DFT results

Crystal, Symmetry, System, Theory, Remark, Surface energy [J/m2], expt.
monoclinic CoFeSi₄, C2/m, "(001) face, slab thickness = 12.9 Å", WC, doubtful: it includes the strain energy of another functional's geometry, 2.20, -
rhombohedral Al₆Ag, R3̄, "(112̄0) face, slab thickness = 7.5 Å", DFT (PBEsol), -, 1.06, -
tetragonal AuPd, P4/nmm, "(110) face, slab thickness = 6.1 Å", r2SCAN meta-GGA, doubtful: it includes the strain energy of another functional's geometry, 1.47, -
MgZnO2, Cmmm, "(010) surface, 3.9 Å film", PET-OMat-S (machine-learned potential), -, 2.96, -
rhombohedral ZnGaInO₄, R3m, "(112̄0) face, slab thickness = 6.6 Å", r2SCAN+D3(BJ), -, 1.40, -
rock-salt HfC, Fm-3m, "(001) surface, 6.9 Å film", DFT (PBEsol), -, 2.00, "HfC (phase not stated): mean surface energy = 1.825 J/m² (1773 K, multiphase equilibrium)"
orthorhombic GeSc₂SeTe₃, Imm2, "(100) face, slab thickness = 14.3 Å", MACE-MPA-0 (machine-learned potential), -, 0.14, -
wurtzite ZnTe, P63mc, "(10-10) surface, 11.3 Å film", PET-OMAD-S (machine-learned potential), -, 0.28, "ZnTe (F-43m): surface energy = 0.56 J/m² ((110) face, fracture energy, fracture experiments)"
orthorhombic NiPdGeSi, Pmc2₁, "(010) face, slab thickness = 5.9 Å", SevenNet-0 (machine-learned potential), -, 1.42, -
hexagonal Mg₄SSe₃, P6̄m2, "(112̄0) face, slab thickness = 4.5 Å", PET-OMat-S (machine-learned potential), -, 0.38, -
trigonal ZnHgSe₂, P3m1, "(112̄0) face, slab thickness = 4.1 Å", DFT (PBEsol), -, 0.19, -
TaSiC2, R3m, "(11-20) surface, 9.6 Å film", PET-OMat-S (machine-learned potential), -, 1.86, -
orthorhombic AlGaInAs₃, Imm2, "(010) face, slab thickness = 4.1 Å", DFT (PBE), doubtful: it includes the strain energy of another functional's geometry, 0.45, -
thortveitite-type In₂Ge₂O₇, C2/m, "(110) face, slab thickness = 10.5 Å", DFT (PBE), doubtful: it includes the strain energy of another functional's geometry, 0.79, -
Ni2PAs, P-6m2, "(11-20) surface, 3.5 Å film", DFT (PBEsol), -, 0.82, -
CrSi2-type TaGe₂, -, "(0001) face, slab thickness = 4.5 Å", MACE-MPA-0 (machine-learned potential), -, 1.35, -